Zr<sub>4</sub>YO<sub>9</sub> (space group P1), at 5 GPa by DFT (PBEsol) → electronic DOS in a window of about ±0.4 eV centered on the Fermi energy 0.284 states/eV per atom
Ag<sub>3</sub>Mg<sub>2</sub>Ba (space group P6/mmm) by DFT (PBEsol) → electronic DOS in a window of about ±0.4 eV centered on the Fermi energy 0.491 states/eV per atom, ω<sub>max</sub>(Γ) of the simulation cell 255.0 1/cm
AuCuLa<sub>10</sub> (space group I4/mmm) by LDA (VWN) → electronic DOS in a window of about ±0.4 eV centered on the Fermi energy 1.493 states/eV per atom
SnMgCa (space group Pnma) by r2SCAN meta-GGA → electronic DOS in a window of about ±0.4 eV centered on the Fermi energy 0.126 states/eV per atom, G<sub>VRH</sub> 33.81 GPa, aggregate Young's modulus Y (VRH) 80.97 GPa, VRH Poisson's ratio 0.198, longitudinal sound speed in the polycrystalline material 4.880 km/s, S-wave velocity of the polycrystalline material 2.996 km/s